formula & symmetry & case & functional & remark & substitution energy [eV] \\
\hline
Sb2 Sn1 Te4 & R3̄m & Hf atom occupying a Sn lattice site (Hf_{Sn}), 1 in 4 & r2SCAN meta-GGA & doubtful: it includes the strain energy of another functional's geometry & -0.33 \\
wakefieldite (yttrium vanadate) & - & Ga atom occupying a vanadium lattice site (Ga_{V}), 1 in 8 & DFT-LDA & doubtful: it includes the strain energy of another functional's geometry & 7.97 \\
Hg4 S2 Se1 Te1 & Pmm2 & I atom occupying a Se lattice site (I_{Se}), 1 in 4 & vdW-DF-cx & doubtful: it includes the strain energy of another functional's geometry & 0.08 \\
La-Rh-In compound La₂RhIn₈ & Cmmm & Sn atom occupying an In lattice site (Sn_{In}) (site 1 of 3), 1 in 24 & GGA-PBEsol & - & -0.27 \\
C1 Sc3 Si1 & Pm3̄m & As atom occupying a Si lattice site (As_{Si}), 1 in 7 & r2SCAN meta-GGA & - & -0.58 \\
Cs5KBi2 & P-6m2 & Na substituting for K, 1 in 4 & GGA-PBEsol & - & 0.16 \\
Li-Tl compound Li₂Tl & Cmcm & Pb atom occupying a Tl lattice site (Pb_{Tl}), 1 in 12 & SOGGA & - & -0.23 \\
H1 In1 S1 & P1̄ & Sb atom occupying a S lattice site (Sb_{S}), 1 in 8 & r2SCAN+D3(BJ) & - & 2.64 \\